Calculated properties

stannite Cu2GeTe4Zn | r2SCAN+SOC (remark: The undoped crystal's own electrons and holes change the coefficient by 10 μV/K or more up to 10²⁰ per cm³ at 300 K, up to 10²⁰ at 600 K and up to 10²⁰ at 900 K, and the second set's often at heavier doping and lower temperature too. Those values, of which some even have their sign reversed, hang on the overlap, and on giving electrons and holes the same relaxation time. r2SCAN can close a real gap. HSE06 gives these bands a gap of 0.22 eV) | intrinsic thermopower at 300 K -5 μV/K | intrinsic thermopower at 600 K -8 μV/K | intrinsic thermopower at 900 K -3 μV/K